According to WC, the (001) facet of Pt2Mo-type VNi2 (11.3 Å film) has a work function of 4.46 eV.

According to PBE, a two-dimensional structure of Sb4P3I3 (remark: doubtful) has an E_vac − E_VBM of 5.26 eV.

According to PBEsol, a two-dimensional structure of BaSrF2I2 (remark: doubtful) has an average distance from Ba to its 4 nearest neighbors of 2.647 Å.

According to PBE, substitutional Pt on the Cu site in cubic CuAu7 in No. 225 (1 in 4) has an a-axis lattice constant of 8.223 Å, a mean dopant–neighbour distance over the 12 closest atoms of 2.934 Å and an atomic volume change ΔΩ/Ω0 of 0.338 %.

According to r2SCAN, the (11-20) facet of InN (5.4 Å film) has an E_surf of 1.57 J/m2.

According to PBEsol, minrecordite CaZnC2O6 has a D_calc of 3.505 g/cm³, a ⟨dNN⟩ of 1.481 Å, an a-axis lattice constant of 4.821 Å, a lattice parameter c of 15.92 Å, an average distance from Ca to its 6 nearest neighbors of 2.354 Å and an average distance from Zn to its 6 nearest neighbors of 2.100 Å. As measured, it has a density of 3.44 g/cm³ (minrecordite) and a = 4.818, c = 16.029 Å (minrecordite).

At the PBEsol level, the (010) surface of Ni2GeSi in P21/m (3.4 Å film) (remark: doubtful: it includes the strain energy of another functional's geometry) shows an E_surf of 1.57 J/m2.

At the PBE level, Al4As3P in Pm shows a volume per atom of 22.8 Å^3/atom.

At the PET-OMat-S (machine-learned potential) level, the (10-10) facet of anti-CdI2-type Ti2O (5.2 Å film) shows an E_surf of 2.11 J/m2.

At the HSE06@PBE level, the (110) facet of chalcopyrite AgGaS2 (7.9 Å film) shows a conduction band minimum below the vacuum level of 3.88 eV.

At the PBEsol level, In3PAsSb in P3m1 shows an a-axis lattice constant of 4.358 Å and a lattice parameter c of 21.39 Å.

According to rVV10, monoclinic Sn2Ge2Te3S3 in No. 4 has a conduction-band effective mass of 0.43 m_0.